{"compound": "zinc monoselenide", "system": "vacancy on the Se sublattice (VSe), minimum-energy configuration at every charge state", "method": "HSE06 hybrid DFT", "remark": "not checked against measurements", "thermodynamic transition level ε(+2/0) relative to the valence band maximum at a hydrostatic volumetric strain of -1.5% [eV]": 1.437, "thermodynamic transition level ε(+2/0) relative to the valence band maximum at a hydrostatic volumetric strain of +1.5% [eV]": 1.716, "defect level (+2/0) above E_v with -2% biaxial strain in the (001) plane, in the energetically preferred orientation [eV]": 1.363, "defect level (+2/0) above E_v with +2% biaxial strain in the (001) plane, in the energetically preferred orientation [eV]": 1.639, "CTL (+2/0) from the valence band edge at -1% strain, [110] uniaxial loading, most favourable orientation [eV]": 1.484, "CTL (+2/0) from the valence band edge at +1% strain, [110] uniaxial loading, most favourable orientation [eV]": 1.582}
{"compound": "aluminium nitride", "system": "Mg-S pair (MgAl–SN), minimum-energy configuration at every charge state", "method": "HSE06 hybrid DFT", "remark": "not checked against measurements", "thermodynamic transition level ε(+1/0) relative to the valence band maximum at a hydrostatic volumetric strain of -1.5% [eV]": 0.285, "thermodynamic transition level ε(+1/0) relative to the valence band maximum at a hydrostatic volumetric strain of +1.5% [eV]": 0.295, "(+1/0) charge transition level above the VBM at -2% biaxial strain in the (001) plane [eV]": 0.425, "(+1/0) charge transition level above the VBM at +2% biaxial strain in the (001) plane [eV]": 0.177, "CTL (+1/0) from the valence band edge at -1% strain, [100] uniaxial loading, most favourable orientation [eV]": 0.325, "CTL (+1/0) from the valence band edge at +1% strain, [100] uniaxial loading, most favourable orientation [eV]": 0.278}
{"compound": "zinc monoxide", "system": "Ga-vacancy pair (GaZn–VZn), minimum-energy configuration at every charge state", "method": "HSE06 hybrid DFT", "remark": "its two charges lie on unlike sites or axes; not checked against measurements", "thermodynamic transition level ε(0/-1) relative to the valence band maximum at a hydrostatic volumetric strain of -1.5% [eV]": 0.807, "thermodynamic transition level ε(0/-1) relative to the valence band maximum at a hydrostatic volumetric strain of +1.5% [eV]": 0.840, "(0/-1) charge transition level above the VBM at -2% biaxial strain in the (001) plane [eV]": 0.837, "(0/-1) charge transition level above the VBM at +2% biaxial strain in the (001) plane [eV]": 0.807, "CTL (0/-1) from the valence band edge at -1% strain, [100] uniaxial loading, most favourable orientation [eV]": 0.812, "CTL (0/-1) from the valence band edge at +1% strain, [100] uniaxial loading, most favourable orientation [eV]": 0.809}
{"compound": "gallium mononitride", "system": "Be-vacancy pair (BeGa–VGa), minimum-energy configuration at every charge state", "method": "HSE06 hybrid DFT", "remark": "the spin is unsure; not checked against measurements", "thermodynamic transition level ε(-1/-2) relative to the valence band maximum at a hydrostatic volumetric strain of -1.5% [eV]": 1.750, "thermodynamic transition level ε(-1/-2) relative to the valence band maximum at a hydrostatic volumetric strain of +1.5% [eV]": 1.737, "(-1/-2) charge transition level above the VBM at -2% biaxial strain in the (001) plane [eV]": 1.662, "(-1/-2) charge transition level above the VBM at +2% biaxial strain in the (001) plane [eV]": 1.663, "CTL (-1/-2) from the valence band edge at -1% strain, [100] uniaxial loading, most favourable orientation [eV]": 1.697, "CTL (-1/-2) from the valence band edge at +1% strain, [100] uniaxial loading, most favourable orientation [eV]": 1.717}
{"compound": "zinc blende Si₀.₅Ge₀.₅", "system": "Sn-vacancy pair (SnGe–VSi), atomically ordered alloy, global-minimum geometry for each charge state q", "method": "HSE06 hybrid DFT", "remark": "the spin is unsure; not checked against measurements", "thermodynamic transition level ε(0/-1) relative to the valence band maximum at a hydrostatic volumetric strain of -1.5% [eV]": 0.458, "thermodynamic transition level ε(0/-1) relative to the valence band maximum at a hydrostatic volumetric strain of +1.5% [eV]": 0.485, "defect level (0/-1) above E_v with -2% biaxial strain in the (001) plane, in the energetically preferred orientation [eV]": 0.244, "defect level (0/-1) above E_v with +2% biaxial strain in the (001) plane, in the energetically preferred orientation [eV]": 0.267, "CTL (0/-1) from the valence band edge at -1% strain, [110] uniaxial loading, most favourable orientation [eV]": 0.380, "CTL (0/-1) from the valence band edge at +1% strain, [110] uniaxial loading, most favourable orientation [eV]": 0.399}
{"compound": "α-aluminum(III) oxide", "space_group": "R3̄c, No. 167", "system": "Si-Zr pair (SiAl–ZrAl), minimum-energy configuration at every charge state", "method": "HSE06 hybrid DFT", "remark": "the pair may not be bound; its two charges lie on unlike sites or axes; not checked against measurements", "thermodynamic transition level ε(+2/0) relative to the valence band maximum at a hydrostatic volumetric strain of -1.5% [eV]": 5.538, "thermodynamic transition level ε(+2/0) relative to the valence band maximum at a hydrostatic volumetric strain of +1.5% [eV]": 5.331, "(+2/0) charge transition level above the VBM at -2% biaxial strain in the (001) plane [eV]": 5.614, "(+2/0) charge transition level above the VBM at +2% biaxial strain in the (001) plane [eV]": 5.038, "CTL (+2/0) from the valence band edge at -1% strain, [100] uniaxial loading, most favourable orientation [eV]": 5.465, "CTL (+2/0) from the valence band edge at +1% strain, [100] uniaxial loading, most favourable orientation [eV]": 5.364}
{"compound": "m-hafnium(IV) oxide", "system": "Zr-Cu pair (Zr_Hf–Cuᵢ), minimum-energy configuration at every charge state", "method": "HSE06 hybrid DFT", "remark": "the supercell may bias an open shell's anisotropy; not checked against measurements", "thermodynamic transition level ε(+2/+1) relative to the valence band maximum at a hydrostatic volumetric strain of -1.5% [eV]": 2.435, "thermodynamic transition level ε(+2/+1) relative to the valence band maximum at a hydrostatic volumetric strain of +1.5% [eV]": 2.472, "(+2/+1) charge transition level above the VBM at -2% biaxial strain in the (001) plane [eV]": 2.408, "(+2/+1) charge transition level above the VBM at +2% biaxial strain in the (001) plane [eV]": 2.479, "Fermi level above E_V at which the stable charge state changes between +2 and +1, at -1% strain under uniaxial stress along [100] [eV]": 2.430, "Fermi level above E_V at which the stable charge state changes between +2 and +1, at +1% strain under uniaxial stress along [100] [eV]": 2.473}